First-principles data

Within GFN1-xTB (tight binding), VNbTi<sub>2</sub>N<sub>4</sub> (No. 160) (under biaxial strain of +3% in the (10-10) plane) is found to have a V/N of 8.5 Å^3/atom.